DFT results

optB86b-vdW run on SrSnP (P4/nmm) finished: E_f = -0.82 eV atom⁻¹
r²SCAN run on W3Mo4Mn (Im-3m) finished: theoretical density = 13.29 g/cm³, E_hull (compound itself excluded from the hull) = 51 meV per atom, atomisation energy per atom = 6.16 eV atom⁻¹, electronic density of states at the Fermi level N(EF) = 0.51 per eV per atom
r²SCAN run on CaNi2Si2 (I4/mmm) finished: minimum directional plasma frequency = 5.42 eV, largest principal plasma frequency = 5.48 eV, rms Fermi velocity = 5.67 10⁵ m/s, resistivity scaling figure of merit ρ0 × λ = 9.6 10⁻¹⁶ Ω m², best-axis ρλ product = 8.9 10⁻¹⁶ Ω m², resistivity scaling figure of merit ρ0 × λ (worst axis) = 11.4 10⁻¹⁶ Ω m²
r²SCAN run on CuInMoO5 (C2) finished: frequency of the highest optical mode at q = 0 neglecting LO–TO splitting = 889 cm^-1